First-principles data

the W_3 cluster on α-cristobalite SiO₂(101) (2.4 OSiMe3/nm², 2.4 OH/nm²) (lowest form found, unreacted with the surface) was studied in rev-vdW-DF2 (remark: the same calculation in r2SCAN+rVV10 missed its lab check; may include a change of the surface itself; an atom lies within the surface; rests on an intact structure that is metastable against reacting with the surface), where its energy gain per atom on clustering of isolated adatoms (positive if clustering is favorable) equals 3.55 eV, its energy cost of splitting off one atom as an isolated adatom equals 5.14 eV, its E/atom above the bulk metal equals 4.70 eV and its mean adsorption energy per atom relative to free atoms (positive = exothermic) equals 4.03 eV.
a short-circuited RuAl(110)/Hf₀.₅Zr₀.₅O₂(001)/RuAl(110) capacitor with a ferroelectric Pca2_1 film (8 cation planes thick, ordered alloy, CsCl-type RuAl strained to fit the film, abrupt single-domain model, polarization counted from cubic fluorite, with 1 O removed for each outermost cation at its top interface, polarized toward the top interface, planes counted from the interface that the polarization points away from) was studied in r2SCAN+rVV10 (remark: not checked against measurements), where its out-of-plane component of the cation–anion relative polar displacement for cation layer 2 equals 0.22 Å, its out-of-plane component of the cation–anion relative polar displacement for cation layer 3 equals 0.23 Å, its out-of-plane component of the cation–anion relative polar displacement for cation layer 4 equals 0.23 Å, its out-of-plane component of the cation–anion relative polar displacement for cation layer 5 equals 0.23 Å, its out-of-plane component of the cation–anion relative polar displacement for cation layer 6 equals 0.23 Å and its out-of-plane component of the cation–anion relative polar displacement for cation layer 7 equals 0.21 Å.
Within DD-PBE0 on HSE06 geometries, the Nb–N complex (Nb_Hf–N_O) in monoclinic HfO₂ (charge -1, spin 1/2, on the O site with 4 Hf at a mean 2.20 Å, about C1 symmetry, nucleus: Nb with 6 O at 2.05 to 2.26 Å and 1 N at 2.12 Å, part of the defect and with the most spin) (remark: transition-metal guests' couplings missed their lab check; the orbital term is left out, and may be large) is found to have a dipolar ⁹³Nb hyperfine coupling T (A∥ = A_iso + 2T) of -102 MHz.
Pt diffusion along the coincidence interface of Cu(111) with bcc Ta(110) (matched at 14:10 surface cells, rotated by 10.2°, Ta strained by 3.1% and -2.7%) was studied in RPBE (remark: the same calculation in r2SCAN missed its lab check; an idealized interface), where its substitutional platinum energy relative to the most stable platinum state there equals 0.00 eV and its energy of the Pt_Cu–V_Cu pair relative to the most stable Pt state there equals 0.55 eV.
Within RPBE//rev-vdW-DF2, the decomposition of adsorbed Hf(CH₃)₂ to adsorbed Hf(CH₂)(CH₃) and adsorbed H on silicon-terminated HfSi(210) (indexed with b < c < a) is found to have an intrinsic activation energy of the surface step, from the adsorbed reactant of 1.12 eV.
the gas-phase ion-pair formation e⁻ + YCl2(OSiMe3) → YCl2⁺ + OSiMe3⁻ + e⁻ was studied in PBE0-D3(BJ)//ωB97X-D3(BJ) (remark: not checked against measurements), where its thermochemical onset at 0 K equals 9.47 eV.
A Ga atom (with a share of the trapped electrons; neighbours O at 1.86, 1.92 and 1.96 Å; nearest metal Ga at 2.48 Å; 1.73 Å from the defect) at an O vacancy (charge 0; the missing O was bonded to 3 Ga; nearest metals Ga at 1.4 Å, Ga at 1.7 Å, Ga at 2.4 Å, Zn at 3.4 Å and Zn at 3.7 Å) in a-Ga-Zn-O (cation ratio Ga:Zn = 1:2) was studied in DFT-r2SCAN (remark: a learned potential made the glass; includes a lasting rearrangement of the glass), where its change in atomic-sphere s occupancy Δns (same atom, with the defect minus without) equals 0.09.
(011̄2) cleavage of Co (P6₃/mmc) (cut between atomic planes 0.97 Å apart) was studied in DFT-PBEsol, where its largest magnetic moment on any atom after rigid separation by 0.15 Å equals 1.68 Bohr magnetons, its largest magnetic moment on any atom after rigid separation by 0.3 Å equals 1.73 Bohr magnetons, its largest magnetic moment on any atom after rigid separation by 0.45 Å equals 1.76 Bohr magnetons, its largest magnetic moment on any atom after rigid separation by 0.6 Å equals 1.79 Bohr magnetons, its largest magnetic moment on any atom after rigid separation by 0.8 Å equals 1.82 Bohr magnetons and its largest magnetic moment on any atom after rigid separation by 1.05 Å equals 1.85 Bohr magnetons.
The Si–Be complex (Si_As–Be_B) in zincblende BAs (charge 0) was studied in DFT-r2SCAN (remark: such values missed their lab check; one k-point can split like atoms by about 0.3 eV), where its As 3d binding energy shift from the defect-free crystal in the initial-state approximation, for one atom 2.7 Å from the defect centre (lower value of 2 site types at this distance) equals -0.64 eV, its arsenic 3d initial-state chemical shift in binding energy, referenced to the perfect lattice and averaged over the 2 atoms in the higher-valued of 2 distinct sets lying 2.7 Å from the centre of the defect equals -0.57 eV, its initial-state As 3d core-level binding-energy shift relative to the perfect crystal, averaged over 2 atoms 3.5 Å from the defect center equals -0.12 eV and its initial-state As 3d core-level binding-energy shift relative to the perfect crystal, averaged over 3 atoms 4.2 Å from the defect center equals 0.06 eV.
Mg on Ga's site next to Mg on Ga's site in beta-Ga2O3 (C2/m) (charge 0, spin 1, on the Ga site with 4 O at a mean 1.84 Å and the Ga site with 6 O at a mean 2.00 Å, about C1 symmetry) was studied in PBEsol on HSE06 geometries, where its total spin population on the Ga atoms equals -0.03 electrons, its total spin population on the Mg atoms equals -0.01 electrons and its total spin population on the O atoms equals 2.03 electrons.
An O atom (bonded to 2 In, 1 Ga and 1 Zn; 3.32 Å from the defect) at an O vacancy with one H 2.6 Å away (charge -1; as H on metal; the missing O was bonded to 1 In, 1 Ga and 1 Zn; the metals nearest to the vacant site are In at 1.5 Å, Ga at 1.6 Å, Ga at 2.6 Å, Ga at 3.5 Å and Ga at 3.6 Å) in amorphous InGaZnO4 was studied in HSE06 on r2SCAN geometries (remark: such values missed their lab check; a learned potential made the glass; the structure isn't a minimum in HSE06; metals trap two of the electrons, and in HSE06 such forms are almost never as stable as charge +1), where its ¹⁷O QCC (C_Q) equals 1.39 MHz.
the gas-phase addition MoO2Cl2 + SiH3N(CH3)2 → MoO(N(CH3)2)(SiH3O)Cl2 was studied in transition-state theory with Eckart tunneling on PBE0-D3(BJ)//ωB97X-D3(BJ) (remark: not checked against measurements; may be far slower at low pressure), where its decadic logarithm of the reaction rate constant in cm³ per molecule per second at 100 °C in the high-pressure limit equals -18.2, its decadic logarithm of the reaction rate constant in cm³ per molecule per second at 200 °C in the high-pressure limit equals -17.9, its decadic logarithm of the reaction rate constant in cm³ per molecule per second at 300 °C in the high-pressure limit equals -17.6 and its decadic logarithm of the reaction rate constant in cm³ per molecule per second at 400 °C in the high-pressure limit equals -17.4.
Within transition-state theory on RPBE with r2SCAN+rVV10's prefactor, a single Co adatom on Ir-substituted Ru(0001) (Ir in 1/4 of the top layer) (remark: not checked against measurements; the added element's arrangement is assumed) is found to have a hopping rate per path in the easiest direction at 25 °C of 3.5e+08 s⁻¹, a hopping rate per path in the easiest direction at 100 °C of 2.1e+09 s⁻¹, a hopping rate per path in the easiest direction at 250 °C of 1.6e+10 s⁻¹ and a hopping rate per path in the easiest direction at 400 °C of 5.1e+10 s⁻¹.
the reaction MoF5* + Si* → MoF4* + SiF* on Si-terminated Mo3Si(110) precovered with 8.9 Si per nm² (1.35 nm² cell) was studied in optB88-vdW//rev-vdW-DF2 (remark: the same calculation in rev-vdW-DF2 missed its lab check on clean surfaces' barriers; the clean surface's value is doubtful; only an estimate, as no saddle converged), where its ETS(covered) − ETS(clean), both relative to the gas phase equals 0.98 eV.
Within DD-r2SCAN, Si on Hf's site next to a vacancy of Hf in HfSiO4 (I41/amd) (in its lowest form at each charge) (remark: the supercell may bias an open shell's anisotropy; not checked against measurements) is found to have an algebraically smallest eigenvalue of Pij, the elastic dipole tensor, in the -1 charge state with EF at the valence-band edge (positive if the crystal expands) of -0.7 eV, a middle of the three eigenvalues of the elastic dipole P, charge state q = -1, Fermi level pinned at the VBM, P > 0 for expansion of 9.8 eV and a most positive principal value of the elastic dipole tensor for charge state -1, Fermi level pinned at the VBM (positive for an expansive defect) of 22.0 eV.
One Ar atom in a-Y₂O₃ was studied in transition-state theory on r2SCAN on r2SCAN+rVV10 geometries (remark: not checked against measurements; a learned potential made the glass; uncertain by an order of magnitude or more; a real film may be far more permeable; in some cells a lower path may be missing, or the gas only turns or shifts at the saddle, or the barrier is only a lower bound for its path, or one of the path's saddles is unconfirmed, so the barrier may be too low, or what the saddle joins is unconfirmed, or the top is approximate, as no saddle converged), where its median log10 gas permeability over 5 cells (mol·m⁻¹·s⁻¹·Pa⁻¹, dilute limit, 25 °C) equals -84.9, its median log10 gas permeability over 5 cells (mol·m⁻¹·s⁻¹·Pa⁻¹, dilute limit, 200 °C) equals -58.8 and its median log10 gas permeability over 5 cells (mol·m⁻¹·s⁻¹·Pa⁻¹, dilute limit, 400 °C) equals -45.6.
Within DFT-r2SCAN, the O–Te complex (Oᵢ–Te_Si) in Si (net spin 0 μB at charge +2 and 1 μB at charge +1) (remark: such values missed their lab check) is found to have a FWHM at 0 K of the luminescence from electron capture by a centre of charge +2 of 0.05 eV and a luminescence band width at 0 K for capture of a hole by the defect with charge +1 of 0.06 eV.
Zn diffusion via vacancies in CoSi₂ (Fm3̄m) (on Si's site, paired with a vacancy of Si) was studied in optB86b-vdW on r2SCAN geometries (remark: the same calculation in r2SCAN missed its lab check; a structure wasn't relaxed in its final electronic state; an upper bound), where its activation energy for diffusion with a frozen-in vacancy concentration equals 1.25 eV.
Within HSE06 on r2SCAN geometries, Cd-site-doped CdTe (F-43m) with 9.0×10²⁰ In atoms per cm³ (6.25% of that sublattice) (periodic array of neutral dopants, at the undoped r2SCAN+rVV10 lattice, no spin-orbit coupling) (remark: not checked against measurements; unreliable, as the coarse k-mesh may polarize the carriers falsely; its carriers are neither clearly free nor bound) is found to have a difference in valence band edge energy between spin channels (minority minus majority) of 0.030 eV.
N on O's site next to Y on Ge's site in α-quartz GeO2 (P3121) (charge +1, spin 1/2, about C1 symmetry, nucleus: O with 2 Ge at 1.75 Å, 2.81 Å from the atom with the most spin) was studied in r2SCAN on HSE06 geometries (remark: a lower, rearranged state exists), where its oxygen-17 quadrupole coupling constant (QCC) equals -8.79 MHz and its ∫(ρ↑ − ρ↓) dV over the atom's Voronoi cell equals 0.015 electrons.
Within r2SCAN+rVV10, the band of the symmetric N-C stretch of CH3 bonded to N (3 modes per cell) at the reacting site after the step N-H* + Hf(NMe2)4 → N-Hf(NMe2)3* + HNMe2 on β-phase Si₃N₄ (0001) surface with areal densities of 6.0 NH₂/nm² and 6.0 NH/nm² (1.5 nm² cell) (remark: the product may have lower forms) is found to have a mean length of the bonds involved in the stretch of 1.449 Å, a k∥ (Cartesian, interatomic, along the bond) of 19.8 eV/Å² and a relative contribution of the named vibration to the band of 68 %.
Within one-shot HSE06 on r2SCAN+rVV10 orbitals and geometries, a freestanding (111)-oriented ZrO₂ thin film 5 cation layers thick, cut from the ferroelectric orthorhombic Pca2_1 phase (polar axis c, with 1 HCl taken up on each face per 46 Å² cell) (remark: this method missed its lab check; it may have no barrier to the lower form; sensitive to the arrangement of H; only metastable; the k-mesh can miss a band edge) is found to have an ionization energy from the bulk VBM at the positive polar surface of 8.28 eV.
the NH₃-assisted In-O hydrolysis step in aqueous etching of In₂O₃ (modeled by the In(OH)₂(H₂O)-OIn(OH)₂(H₂O) cluster) (3 further explicit waters, etchant at 1 mol/L, hydrolysis) was studied in PBE0-D3(BJ)/SMD//B3LYP-D4 (remark: this method missed its lab check; in ωB97M-V/SMD it lies below a neighboring minimum, so is no barrier from that side; includes the metal's uptake of water; the metal may hold too few waters; forms with a further bridge, which can be much lower, were left out), where its transition-state Gibbs energy with respect to the separated reactants (In–O scission, 25 °C) equals -14.4 kJ mol⁻¹.
C on Si's site next to Sc on Si's site in 4H-SiC (P63mc) (4H polytype, charge 0, spin 1/2, on the hexagonal site of Si and the quasi-cubic site of Si, about Cs symmetry, nucleus: Sc with 4 C at 2.10 to 2.23 Å, part of the defect, 3.0 Å from the atom with the most spin) was studied in DFT-HSE06 (remark: not checked against measurements; the sign means little, as η is near 1), where its scandium-45 quadrupole coupling constant (QCC) equals 10.9 MHz and its electric field gradient asymmetry parameter equals 0.92.
Within RPBE//r2SCAN+rVV10, the ligand transfer F* + AlCl(CH3)2 → CH3* + AlFCl(CH3), which hands CH3 to a top Zr atom (originally bonded to 6 F; already with 1 CH3 in place of as many F) on β-ZrF4(100) (1.54 nm² cell) (remark: not checked against measurements) is found to have an adsorption energy before reaction (negative if bound) of -0.22 eV, a reaction energy from the separated reactants to the adsorbed products, before desorption of 1.02 eV and an energy change of reaction at infinite separation of reactants and products, using the lowest-energy form of the surface found of 0.76 eV.
Interstitial O paired with Si substituting for Mo in Mo (Im3̄m) (108-site supercell, 1.73 Å apart, sharing no host neighbours, O beside 5 Mo) was studied in DFT-r2SCAN, where its minimum O-Mo distance equals 2.06 Å.
Within r2SCAN-D4/SMD//B3LYP-D4 with no outer waters and a literature proton hydration energy, the aqueous protolytic equilibrium [Au(CH₃N₅)(OH)(H₂O)₂]²⁺ ⇄ [Au(CH₃N₅)(OH)₂(H₂O)]⁺ + H⁺ (ligand, in any protonation state: 5-aminotetrazolate) (remark: the same calculation in ωB97M-V/SMD missed its lab check; the method's mean absolute error on like measurements is 4.0 log units) is found to have an acidity constant pK_a at 25 °C of -9.1.
Within TASK, C on O's site with added H near the interface of amorphous Al2O3 on amorphous InGa3Zn2O8 (5.9 Å into the amorphous InGa3Zn2O8 from interface 1) (remark: one site in one model; one charge is only metastable; the passivant doesn't stay bonded at the defect; includes a wider rearrangement of the stack; an unsure charge correction; the same calculation in HSE06 missed its lab check) is found to have a (+5/+4) charge transition level above the VBM of amorphous InGa₃Zn₂O₈ of 4.09 eV.
a Pca2_1 Hf₀.₅Zr₀.₅O₂(001) ferroelectric capacitor with Si-terminated CoSi₂(001) electrodes under short-circuit boundary conditions (8 cation planes thick, ordered alloy, fluorite-type CoSi2 strained to fit the film, abrupt single-domain model, polarization counted from cubic fluorite, with 1/2 O removed for each outermost cation at its top interface, polarized away from the top interface) was studied in PBEsol with a finer k-mesh on r2SCAN+rVV10 geometries (remark: not checked against measurements; the electrode is strained by up to 5.1%; includes any change in the interface's reconstruction), where its formation energy of the O-deficient interface from the stoichiometric one, referenced to O₂ at 0 K without correction equals 4.21 eV per O removed.
Within DFT-HSE06, a Rh substitutional on Si (Rh_Si) in ZrSiO₄ (I4₁/amd) is found to have a most positive stable charge state of 2 e.
Within rev-vdW-DF2, the decomposition of surface-bound CHCHCCHCCH to surface-bound CHCHCCHCC and hydrogen adatom on Ir(100) (remark: this method missed its lab check) is found to have an intrinsic activation energy of the surface step, from the adsorbed reactant of 0.94 eV.
W-substituted SrHfO₃ perovskite (1 W replacing Hf, 1 Sr vacancy, 8-f.u. cell) (lowest arrangement found, stress-free, space group P1) was studied in r2SCAN+rVV10 (remark: not checked against measurements), where its Δr_max(O) from the ideal site equals 0.46 Å.